Within harmonic transition-state theory on r²SCAN+rVV10//rev-vdW-DF2, the reaction HCN* → CH* + N* on N/Ti-terminated TiN(100) (remark: the same calculation in rev-vdW-DF2 missed its lab check on barriers) is found to have a log10(k$_1$/s⁻¹), forward step, T = 200 °C of -15.6, a log10(k$_1$/s⁻¹), forward step, T = 300 °C of -10.7, a log10(k$_1$/s⁻¹), forward step, T = 400 °C of -7.3, a log₁₀(k_−1/s⁻¹), reverse step, per site with θ = 1 for each reacting adsorbate, T = 300 °C of 5.1 and a log10 of the probability of reaction per surface impingement from the gas at 300 °C of -19.6.
the gas-phase dissociation GeF4(PMe3)⁺ (in loosely held pieces) → GeF4⁺ + PMe3 was studied in ωB97M-V//ωB97X-D3(BJ) (remark: not checked against measurements), where its E$_{diss}$ at 0 K equals 7.06 eV.
Within DFT-PBEsol, the band of the Ge-Cl stretch of Cl bonded to Ge (one mode per cell) at the reacting site after the step SiH3Cl(g) → SiH3* + Cl* (at the two atoms of one dimer (bare Ge and bare Ge)) on otherwise H-covered Si(001)-2×1 (2.4 nm² cell) (remark: the product may have lower forms) is found to have an avg. bond length (stretching bonds) of 2.196 Å.
The point defect B$_\text{O}$ in cubic dysprosia (each chemical potential set to the energy per atom of the pure element) was studied in DFT-HSE06 (remark: the guest's 4f shell is frozen; not checked against measurements), where its defect formation enthalpy with the Fermi energy at midgap equals 5.46 eV, its most stable charge state with the Fermi level at midgap equals 4 e, its defect formation energy ΔH$_D$,q (q = +4, E$_F$ = E$_V$) equals -5.48 eV, its defect formation energy ΔH$_D$,q (q = +3, E$_F$ = E$_V$) equals -2.75 eV, its defect formation energy ΔH$_D$,q (q = +2, E$_F$ = E$_V$) equals 0.71 eV and its defect formation energy ΔH$_D$,q (q = 0, E$_F$ = E$_V$) equals 9.05 eV.